Task: estimate the BEEF-vdW result for Au1 In2 Pd1 in Fm-3m (using the PdNiIn2 cell parameters) (remark: without LO-TO splitting).
Answer: maximum zone-center phonon frequency (no LO-TO splitting) 153 cm⁻¹

Q: What does rVV10 give for Hf3 S2 Se1 Te3 in R3 (remark: without LO-TO splitting)?
A: The maximum zone-center phonon frequency (no LO-TO splitting) is 265 cm⁻¹.

Q: What does DFT-r2SCAN give for In6 Ir1 in P4/mmm (ε_biax = +3% in the (110) plane) (remark: without LO-TO splitting)?
A: The maximum zone-center phonon frequency (no LO-TO splitting) is 160 cm⁻¹.

Q: What does DFT-r2SCAN give for Ge1 Pb1 Te4 in I422 (ε_biax = +0.5% in the (001) plane) (remark: without LO-TO splitting)?
A: The maximum zone-center phonon frequency (no LO-TO splitting) is 176 cm⁻¹.

Task: estimate the DFT-HSE06 result for Ge2 Hg1 Ni1 Y1 in I-4m2 (remark: without LO-TO splitting).
Answer: maximum zone-center phonon frequency (no LO-TO splitting) 283 cm⁻¹

Q: What does DFT-PBEsol give for In5 Mg3 Pd4 in P-43m (remark: without LO-TO splitting)?
A: The maximum zone-center phonon frequency (no LO-TO splitting) is 227 cm⁻¹.

Task: estimate the DFT-r2SCAN result for Mg2AuAlTe4 in I-42m (remark: without LO-TO splitting).
Answer: maximum zone-center phonon frequency (no LO-TO splitting) 306 cm⁻¹

Task: estimate the DFT-r2SCAN result for F1 H3 K2 Mg1 in Immm (under an applied pressure of 3 GPa) (remark: without LO-TO splitting).
Answer: maximum zone-center phonon frequency (no LO-TO splitting) 1396 cm⁻¹

Task: estimate the DFT-PBEsol result for Mg2CdZn3Se6 in P3m1 (remark: without LO-TO splitting).
Answer: maximum zone-center phonon frequency (no LO-TO splitting) 326 cm⁻¹

Q: What does PET-OMAD-S (machine-learned potential) give for ScAuZnAl in F-43m (remark: without LO-TO splitting)?
A: The maximum zone-center phonon frequency (no LO-TO splitting) is 241 cm⁻¹.

Task: estimate the SevenNet-0 (machine-learned potential) result for Zr2CuZn in P4/mmm (remark: doubtful: it relaxed to a cell whose proportions differ from the given one's by over 8%; without LO-TO splitting).
Answer: maximum zone-center phonon frequency (no LO-TO splitting) 161 cm⁻¹

Q: What does DFT-PBEsol give for Ca1 Pt3 Sr1 Zn1 in R3m (under an applied pressure of 20 GPa) (remark: without LO-TO splitting)?
A: The maximum zone-center phonon frequency (no LO-TO splitting) is 309 cm⁻¹.

Task: estimate the DFT-r2SCAN result for Ru2Ga3 in I4/mmm (remark: without LO-TO splitting).
Answer: maximum zone-center phonon frequency (no LO-TO splitting) 241 cm⁻¹

Task: estimate the MACE-MPA-0 (machine-learned potential) result for La3RuSb in Pm-3m (remark: without LO-TO splitting).
Answer: maximum zone-center phonon frequency (no LO-TO splitting) 112 cm⁻¹

Q: What does MEAM (force field) give for FeSi-type PtAl (uniaxial [111] strain of +2.4%) (remark: without LO-TO splitting)?
A: The maximum zone-center phonon frequency (no LO-TO splitting) is 444 cm⁻¹.

Task: estimate the BEEF-vdW result for Cu2 In4 P1 Sb1 Se4 in C222 (remark: without LO-TO splitting).
Answer: maximum zone-center phonon frequency (no LO-TO splitting) 284 cm⁻¹

Task: estimate the SevenNet-l3i5 (machine-learned potential) result for Ba2 F2 Fe2 O1 Se2 in I4/mmm (remark: without LO-TO splitting).
Answer: maximum zone-center phonon frequency (no LO-TO splitting) 360 cm⁻¹

Task: estimate the DFT-r2SCAN result for Lu2 O7 Pb2 in Fd-3m (remark: without LO-TO splitting).
Answer: maximum zone-center phonon frequency (no LO-TO splitting) 665 cm⁻¹

Task: estimate the DFT-PBEsol result for As3 Ga2 In1 in C222 (remark: without LO-TO splitting).
Answer: maximum zone-center phonon frequency (no LO-TO splitting) 251 cm⁻¹

Task: estimate the DFT-PBEsol result for In2Al2P3Sb in R3m (remark: without LO-TO splitting).
Answer: maximum zone-center phonon frequency (no LO-TO splitting) 428 cm⁻¹

Q: What does PET-MAD-S 1.6 (machine-learned potential) give for ordered InP0.4Sb0.6 in I-4m2 (remark: without LO-TO splitting)?
A: The maximum zone-center phonon frequency (no LO-TO splitting) is 292 cm⁻¹.

Q: What does MACE-MPA-0 (machine-learned potential) give for Sr2Li2CoO2S2 in I4/mmm (+1.5% uniaxial strain along [001], other dimensions held) (remark: doubtful: it relaxed to a cell whose proportions differ from the given one's by over 8%; without LO-TO splitting)?
A: The maximum zone-center phonon frequency (no LO-TO splitting) is 481 cm⁻¹.

Q: What does DFT-r2SCAN give for Cu1 Hf1 Ir1 in Cmcm (biaxially strained by +1.6% in the (010) plane, cell otherwise fixed) (remark: without LO-TO splitting)?
A: The maximum zone-center phonon frequency (no LO-TO splitting) is 210 cm⁻¹.

Q: What does rVV10 give for Ge2 In2 S5 in P-3m1 (remark: without LO-TO splitting)?
A: The maximum zone-center phonon frequency (no LO-TO splitting) is 301 cm⁻¹.

Q: What does DFT-HSE06 give for ordered Si0.5Sn0.25Ge0.25 in Cc (uniaxial [001] strain of +1%) (remark: without LO-TO splitting)?
A: The maximum zone-center phonon frequency (no LO-TO splitting) is 486 cm⁻¹.

Task: estimate the DFT-r2SCAN result for Ca1 O6 Te1 Zr1 in P312 (remark: without LO-TO splitting).
Answer: maximum zone-center phonon frequency (no LO-TO splitting) 686 cm⁻¹

Task: estimate the DFT-r2SCAN result for C5 Mo2 Si2 Ti1 in P3m1 (remark: without LO-TO splitting).
Answer: maximum zone-center phonon frequency (no LO-TO splitting) 796 cm⁻¹

Q: What does DFT-r2SCAN give for C1 Ru3 Zr1 in Pm-3m (remark: without LO-TO splitting)?
A: The maximum zone-center phonon frequency (no LO-TO splitting) is 505 cm⁻¹.

Q: What does DFT-PBEsol give for ordered W0.75Mo0.25C in Amm2 (remark: without LO-TO splitting)?
A: The maximum zone-center phonon frequency (no LO-TO splitting) is 727 cm⁻¹.

Task: estimate the DFT-PBEsol result for Cu2 Hf1 Te3 in P2_1/m (remark: without LO-TO splitting).
Answer: maximum zone-center phonon frequency (no LO-TO splitting) 211 cm⁻¹

Q: What does SevenNet-l3i5 (machine-learned potential) give for Ga2 La1 Mg1 Pd1 in F222 (remark: without LO-TO splitting)?
A: The maximum zone-center phonon frequency (no LO-TO splitting) is 240 cm⁻¹.

Task: estimate the DFT-r2SCAN result for Cs2MgH4 in I4/mmm (-0.8% uniaxial strain along [100]) (remark: without LO-TO splitting).
Answer: maximum zone-center phonon frequency (no LO-TO splitting) 1049 cm⁻¹